Simulation summary

compound; symmetry; case; functional; result
monoclinic SiAs; -; -; a photodiode's simulation (drift-diffusion, with HSE06's gap and AMSET on r2SCAN's bands); "photodiode bandwidth 31.36 GHz; bandwidth-efficiency product 14.15 GHz; quantum efficiency at 580 nm 45 %"
monoclinic Mo3 O20 Ti4 Zn3; P2/c; gap: own, wavelength: 589, thickness: 500; r2SCAN with independent particles and r2SCANh's gap, at long wavelengths; "long-wave refractive index by independent particles 2.41; long-wave birefringence by independent particles 0.193"
tetragonal Ge1 In2 Mg1 N4; I4̄; temperature: 300, grain: 20; Boltzmann equation in r2SCAN+rVV10; "mean lattice thermal conductivity at 300 K by the Boltzmann equation in r2SCAN 45.77 W/(m K); lattice thermal conductivity in its worst direction at 300 K by the Boltzmann equation in r2SCAN 43.48 W/(m K); ratio of the best direction's lattice thermal conductivity to the worst's at 300 K by the Boltzmann equation in r2SCAN 1.08; mean width of the phonons, as a share of their frequency, at 300 K by the Boltzmann equation in r2SCAN 0.39 %; share of the lattice thermal conductivity that is tunnelling between modes at 300 K by the Boltzmann equation in r2SCAN 0.13 %; mean lattice thermal conductivity in r2SCAN with dispersion forces at 300 K in grains of 20 nm 5.6 W/(m K)"
Pt2Ag2Be; P63/mmc; -; r²SCAN; "density 13.95 g/cm³; cohesive energy 4.50 eV/atom; states at Fermi level 0.33 per eV per atom"
orthorhombic La1 O9 Ta3; Pnma; -; HSE; "computed least direct gap 4.36 eV; density 8.68 g/cm³; energy above competing phases 11 meV/atom"
rhombohedral Al2 Ga1 Zn1(0001) surface; R3m; -; r2SCAN+rVV10; surface energy 0.71 J/m²
rhombohedral Mo3 Re3 Tc2 Zr4; R3̄m; -; r²SCAN; net magnetic moment 0.00 μB per atom
BaLa2WO7; P21/c; -; r2SCAN+rVV10; volume 14.5 Å³ per atom